{"formula": "PtAgCu2", "sg": "R-3m", "case": "(11-20) surface, 5.4 Å film", "xc": "EAM (force field)", "surface energy per unit area [J m-2]": 1.8}
{"formula": "B6P5N", "sg": "P-62m", "xc": "GFN1-xTB (tight binding)", "electron band mass [m0]": 0.23}
{"formula": "Hf4GeC2Bi", "sg": "P-6m2", "xc": "PBEsol", "elastic tensor component C33 [GPa]": 243.8, "elastic tensor component C44 [GPa]": 93.81, "Poisson's ratio (Voigt–Reuss–Hill average)": 0.262, "polycrystalline longitudinal sound velocity [km s⁻¹]": 4.494, "transverse sound velocity vt of the polycrystalline aggregate [km s⁻¹]": 2.553, "Debye characteristic temperature from elastic data [K]": 331.1}
{"formula": "V2TiMoO8", "sg": "Immm", "case": "O-site P (P_O) (next to 1 Mo, 1 Ti and 1 V), substituted fraction x = 1/24", "xc": "PBEsol", "energy of substitution [eV]": 6.0}
{"formula": "YAl", "sg": "Cmcm", "case": "(001) surface plane, thickness t = 4.4 Å", "xc": "rev-vdW-DF2", "near-Fermi-level density of states (DOS, window half-width ≈ 0.2 eV) [states/eV per atom]": 1.225}
{"formula": "Au8Cu7Mo", "sg": "Fmmm", "case": "close pair", "xc": "PBEsol", "near-Fermi-level density of states (DOS, window half-width ≈ 0.4 eV) [states/eV per atom]": 0.395}
{"formula": "Y5HfN6", "sg": "C2/m", "case": "(010) surface plane, thickness t = 10.1 Å", "xc": "optB88-vdW", "near-Fermi-level density of states (DOS, window half-width ≈ 0.2 eV) [states/eV per atom]": 0.263}
{"formula": "Ta3O7F", "sg": "Cmmm", "case": "(010) surface plane, thickness t = 10.7 Å", "xc": "EV93", "ionization potential (IP) [eV]": 5.1}
{"formula": "Sr2MgAu", "case": "(110) film, about 8 Å thick (on the ordered crystal's own axes), with Cu for the outermost Au", "xc": "r²SCAN", "work function Φ [eV]": 2.5}
{"formula": "YbPt5", "sg": "P6/mmm", "xc": "SevenNet-0 (machine-learned potential)", "formation energy [eV per atom]": -0.6}
{"formula": "ThAsS", "sg": "P4/nmm", "case": "(101) surface plane, thickness t = 3.6 Å", "xc": "PET-OMat-S (machine-learned potential)", "surface energy per unit area [J m-2]": 0.8}
{"formula": "CoAg2Cu2", "sg": "Fmmm", "xc": "PBEsol", "near-Fermi-level density of states (DOS, window half-width ≈ 0.4 eV) [states/eV per atom]": 0.704, "spin polarization ratio near the Fermi energy [%]": -58.30, "maximum local spin moment [μB]": 1.541}
{"formula": "SrH2S2", "sg": "P-3m1", "case": "isolated sheet, 1 monolayer", "xc": "r2SCAN+D4", "reciprocal of the direction-averaged inverse hole effective mass [m0]": 0.878}
{"formula": "Ag2HgGeSeTe3", "sg": "Cm", "case": "(010) surface plane, thickness t = 8.9 Å", "xc": "optB88-vdW", "remark": "doubtful: it includes the strain energy of another functional's geometry", "surface energy per unit area [J m-2]": 0.4}
{"formula": "HfIr6Si4", "sg": "P-6m2", "case": "neutral missing Ir atom (VIr) (12-fold site), 33-atom cell, chemical potentials of the pure elements", "xc": "r²SCAN", "E_form [eV]": 1.6}
{"formula": "TiTaMoRh", "sg": "F-43m", "case": "(110) surface plane, thickness t = 11.1 Å", "xc": "optB86b-vdW", "remark": "doubtful: it includes the strain energy of another functional's geometry", "surface energy per unit area [J m-2]": 2.8}